At the r2SCAN level, La2Zn (space group I4/mmm, tetragonal) shows a formation energy of -0.24 eV/atom.